{"compound": "AgHgSI", "space_group": "P212121", "system": "(010) surface, 7.6 Å film", "method": "PBEsol", "surface energy per unit area [J m-2]": 0.12}
{"compound": "C1 Hf2 Mg1", "space_group": "No. 166", "system": "(11-20) face, film thickness 8.1 Å", "method": "r2SCAN+SOC", "remark": "doubtful: it includes the strain energy of another functional's geometry", "surface energy per unit area [J m-2]": 2.20}
{"compound": "Ag1 Al3 Ti2", "space_group": "No. 65", "system": "(010) face, film thickness 12.4 Å", "method": "r²SCAN", "surface energy per unit area [J m-2]": 1.98}
{"compound": "SrCu3Si2", "space_group": "P63/mmc", "system": "(10-10) surface, 7.0 Å film", "method": "vdW-DF-cx", "remark": "doubtful: it includes the strain energy of another functional's geometry", "surface energy per unit area [J m-2]": 1.70}
{"compound": "Ba1 Cu2 Ni1", "space_group": "No. 166", "system": "(11-20) face, film thickness 6.2 Å", "method": "vdW-DF3-opt1", "remark": "doubtful: it includes the strain energy of another functional's geometry", "surface energy per unit area [J m-2]": 1.10}
{"compound": "Ca2NBr", "space_group": "R-3m", "system": "(11-20) surface, 7.3 Å film", "method": "LDA", "remark": "doubtful: it includes the strain energy of another functional's geometry", "surface energy per unit area [J m-2]": 0.95}
{"compound": "Ag5 Bi1 Mg4", "space_group": "No. 123", "system": "(110) face, film thickness 7.1 Å", "method": "HSE06", "remark": "doubtful: it includes the strain energy of another functional's geometry", "surface energy per unit area [J m-2]": 0.69}
{"compound": "PtBiS", "space_group": "P213", "system": "(001) surface, 12.6 Å film", "method": "HSE06", "remark": "doubtful: it includes the strain energy of another functional's geometry", "surface energy per unit area [J m-2]": 0.32}
{"compound": "Fr2 I6 Th1", "space_group": "No. 164", "system": "(10-10) face, film thickness 14.5 Å", "method": "r2SCAN+D3(BJ)-ATM", "surface energy per unit area [J m-2]": 0.13}
{"compound": "Al1 Ru2 Ti1", "space_group": "No. 123", "system": "(110) face, film thickness 8.5 Å", "method": "LDA", "remark": "doubtful: it includes the strain energy of another functional's geometry", "surface energy per unit area [J m-2]": 2.77}
{"compound": "Mg1 Te2 Zn1", "space_group": "No. 122", "system": "(110) face, film thickness 6.7 Å", "method": "PBEsol", "surface energy per unit area [J m-2]": 0.36}
{"compound": "B6 Cr1 Hf2", "space_group": "No. 191", "system": "(10-10) face, film thickness 13.8 Å", "method": "PBEsol", "surface energy per unit area [J m-2]": 3.29}
{"compound": "GaAl4N5", "space_group": "I-4", "system": "(100) surface, 10.4 Å film", "method": "PBEsol", "surface energy per unit area [J m-2]": 4.09}
{"compound": "Pd4 W1", "space_group": "No. 166", "system": "(10-11) face, film thickness 9.5 Å", "method": "WC", "remark": "doubtful: it includes the strain energy of another functional's geometry", "surface energy per unit area [J m-2]": 2.24}
{"compound": "Ba3RuN3", "space_group": "P63/m", "system": "(0001) surface, 8.2 Å film", "method": "LDA", "remark": "doubtful: it includes the strain energy of another functional's geometry", "surface energy per unit area [J m-2]": 0.80}
{"compound": "O6 Pb1 Ra2 Te1", "space_group": "No. 225", "system": "(110) face, film thickness 9.2 Å", "method": "r²SCAN", "surface energy per unit area [J m-2]": 0.79}